Computed values

crystal & system & theory & remark & ground-state O partial charge from intrinsic atomic orbitals [e] \\
\hline
Si(001) with an overlayer of HfO2 & O atom (bonded to 1 P at 1.66 Å and 1 Si at 1.68 Å with an angle of 148°; bonded to the added P; at the interface) at a Si dangling bond (backed by two Si and one O) with P in place of the Si (charge 0; 0.4 Å into the Si from the interface) in a stack & DFT-HSE06 & one small model of the interface & -0.85 \\
nitrided SiO2 on Si(001) & O atom (bonded to 2 Si at 1.59 to 1.71 Å with an angle of 144°; 3.0 Å from the defect's centre; 1.6 Å into the amorphous SiO2 from the interface) at a regular Si-Si bond with added N (charge -1; 1.0 Å into the Si from the interface) in a stack & DFT-HSE06 & one small model of the interface & -0.91 \\